Computed values

Calculations on a (001)-oriented surface of KTi2Si4O12 (space group C2/m) with DFT (r2SCAN) yield an ionization potential of 1.32 eV.

With G0W0 from r²SCAN (with r²SCAN's spin-orbit coupling added), we obtain for potassium trichlorostannate (KSnCl3) (space group Pnma) a calculated least direct gap by G0W0 with spin-orbit coupling of 3.12 eV and a calculated excess of the least direct gap over the band gap by G0W0 with spin-orbit coupling of 0.00 eV.

Calculations on RbPt2Zn3 (space group Cmcm) with DFT (r2SCAN) yield a volume of 20.7 Å³ per atom.

Calculations on the (001) surface of Ba2In2O5 (space group I4122) with DFT (r2SCAN) yield an ionization potential of 2.51 eV.

With DFT (r2SCAN), we obtain for the (310) surface of Pt3Ge (space group Imma) a surface energy of 1.46 J/m².

Calculations on Ba10CoMo9O40 (space group I-4) with r²SCAN+U (remark: the magnetic order is undecided) yield a net magnetic moment of 0.02 μB per atom.

Calculations on the (101) surface of beta-ZrSi (space group Cmcm) with DFT (r2SCAN) yield a surface energy of 1.63 J/m².

Calculations on interstitial H in HgZn2BeTe4 (space group P-4m2) with the study of a defect (r²SCAN+rVV10, against HSE06's band edges) yield a defect's formation energy in mid-gap, under the growth that favours it of 1.67 eV.

Calculations on a (101)-oriented surface of LiSn2Te3 (space group Immm) with r²SCAN+rVV10 yield a surface energy of 0.40 J/m².

Calculations on Cr3O5 (space group Cmcm) with DFT (r2SCAN) yield a volume of 10.7 Å³ per atom.

Calculations on Cu4ScO5 (space group I4/m) with r²SCAN+rVV10 yield a bulk modulus of 192 GPa.

Calculations on Ba3CrO5 (space group P4/mmm) with DFT (PBEsol) yield a formation energy of -2.55 eV per atom.

With r²SCANh, we obtain for YCd2AsSe2 (space group P-3m1) a net magnetic moment of 0.00 μB per atom.

Calculations on KBaSb (space group F-43m) with r²SCAN+rVV10 yield a net magnetic moment of 0.00 μB per atom.

Calculations on Cd3BeO4 (space group P-43n) with DFT (r2SCAN) yield a formation energy of -1.50 eV per atom.

Calculations on ordered MgSn0.5Si0.5P2 (space group P1) with r²SCAN+rVV10 yield a shear modulus of 32 GPa and a Young's modulus of 84 GPa.

With DFT (r2SCAN), we obtain for a (110)-oriented surface of VW (space group Fd-3m) a surface energy of 3.13 J/m².

Calculations on the point defect N_C in BaSrC3 (space group Cm) with the study of a defect (r²SCAN+rVV10, against HSE06's band edges) yield a defect's formation energy in mid-gap, under the growth that favours it of -0.12 eV.

Calculations on C51O (space group R3) with hybrid DFT (HSE06) yield a formation energy of 0.18 eV per atom.

With DFT (r2SCAN), we obtain for rubidium niobate (RbNbO3) (space group P4mm) a calculated band gap of 2.10 eV.

Calculations on Tm2V2O7 (space group P2_1) with r²SCAN+U yield a density of 7.54 g/cm³ and an energy above competing phases of 36 meV/atom.

Calculations on the (0001) surface of Sr2AuO2Cl (space group R-3m) (another cut) with DFT (r2SCAN) (remark: may be polar) yield a surface energy of 1.48 J/m².

Calculations on the (10-11) surface of Ca7BeMn8Te8O48 (space group P3) with DFT (r2SCAN) (remark: may be polar) yield a surface energy of 1.05 J/m².

With r²SCAN+rVV10, we obtain for the (110) surface of HgZn4BeTe6 (space group Cm) a surface energy of 0.35 J/m².